First-principles data

HISS gives a vacancy of B in h-BN in P63/mmc (net spin 2 μB at charge -1 and 1 μB at charge -2) a mass-weighted atomic displacement between the relaxed -1 and -2 charge states of 5.61 amu^½ Å and a largest atom displacement on changing charge state, -1/-2 of 1.01 Å. DFT (r2SCAN) predicts that the complex formed by a Li-on-Ga substitution and an interstitial F atom in GaN (spin magnetic moments of 0 and 1 μB in charge states -1 and -2, respectively) has a mass-weighted atomic displacement between the relaxed -1 and -2 charge states of 5.90 amu^½ Å and a largest atom displacement on changing charge state, -1/-2 of 1.22 Å. HISS gives interstitial W in alpha-Al2O3 in R-3c (net spin 1 μB at charge +1 and 0 μB at charge 0) a mass-weighted atomic displacement between the relaxed +1 and 0 charge states of 1.01 amu^½ Å and a largest atom displacement on changing charge state, +1/0 of 0.07 Å. DD-r²SCAN predicts that the complex formed by a substitutional C impurity and an interstitial Na atom in Si (spin magnetic moments of 0 and 1 μB in charge states +1 and 0, respectively) (remark: one charge is never the lowest (negative U); the pair isn't bound at some charges) has a mass-weighted atomic displacement between the relaxed +1 and 0 charge states of 9.64 amu^½ Å and a largest atom displacement on changing charge state, +1/0 of 1.37 Å. DD-r²SCAN predicts that the complex formed by a C-on-Si substitution and a C-on-Si substitution in beta-Si3N4 (M_tot = 1 μ_B at q = -1, M_tot = 0 μ_B at q = -2, metastable state at q = -1) (remark: one charge is never the lowest (negative U)) has a mass-weighted atomic displacement between the relaxed -1 and -2 charge states of 1.00 amu^½ Å and a largest atom displacement on changing charge state, -1/-2 of 0.10 Å. DFT (r2SCAN) gives interstitial N in bixbyite In2O3 in Ia-3 (net spin 1 μB at charge +4 and 0 μB at charge +3, in a metastable form at charge +3) (remark: the same atoms are lower as another defect; one charge would lose its carrier to a band) a mass-weighted atomic displacement between the relaxed +4 and +3 charge states of 3.11 amu^½ Å and a largest atom displacement on changing charge state, +4/+3 of 0.26 Å. hybrid DFT (HSE06) gives interstitial O near the interface of SiO2 on 4H-SiC(11-20) (0.6 Å into the amorphous SiO2 from interface 1, bonded to 2 Si at charge +2, bonded to 2 Si at charge -2) (remark: one site in one model; a metastable level; its rebonding leaves an atom further out short of a bond; the defect moves or rebonds away from this site; its depth differs with its charge; this method missed its lab check; includes rebonding) a ΔQ between the relaxed geometries of charge states 0 and -1 of 23.0 amu^½ Å. DD-r²SCAN predicts that a vacancy of Ge next to interstitial O in diamond-cubic Ge in Fd-3m (net spin 1 μB at charge -1 and 0 μB at charge -2) has a mass-weighted atomic displacement between the relaxed -1 and -2 charge states of 2.56 amu^½ Å and a largest atom displacement on changing charge state, -1/-2 of 0.14 Å. DFT (r2SCAN) gives a vacancy of O next to interstitial H in monoclinic HfO2 in P21/c (on the O site with 3 Hf neighbours at a mean 2.08 Å, net spin 1 μB at charge 0 and 0 μB at charge -1, in a metastable form at charge -1) (remark: one charge is never the lowest (negative U)) a mass-weighted atomic displacement between the relaxed 0 and -1 charge states of 4.72 amu^½ Å and a largest atom displacement on changing charge state, 0/-1 of 1.53 Å. hybrid DFT (HSE06) predicts that an H interstitial near the interface of fully strained Al0.5Ga0.5N on GaN(0001) (5.1 Å inside GaN from interface 2, where its N face (000-1) meets Al0.5Ga0.5N, charge +1 geometry bonded to 1 N, charge -1 geometry bonded to 3 Ga) (remark: one site in one model; its depth differs with its charge; this method missed its lab check; includes rebonding) has a ΔQ between the relaxed geometries of charge states +1 and -1 of 7.6 amu^½ Å. hybrid DFT (HSE06) predicts that N on O's site next to Si on Ga's site in InGaZnO4 in P2/m (with its cations ordered, on the O site with 2 Ga + 2 Zn neighbours at a mean 2.03 Å, net spin 1 μB at charge +1 and 0 μB at charge 0) has a mass-weighted atomic displacement between the relaxed +1 and 0 charge states of 4.03 amu^½ Å and a largest atom displacement on changing charge state, +1/0 of 0.40 Å. hybrid DFT (HSE06) predicts that a single oxygen vacancy near the interface between (100)-oriented orthorhombic Hf0.5Zr0.5O2 and the amorphous Al2O3 beneath it (z = 0.1 Å into a-Al2O3 (z = 0 at interface 2), bonding neighbors: 2 Al, 1 Hf, 1 Zr) (remark: one site in one model; a lower structure may be missing; this method missed its lab check; includes rebonding) has a ΔQ between the relaxed geometries of charge states +2 and 0 of 7.9 amu^½ Å.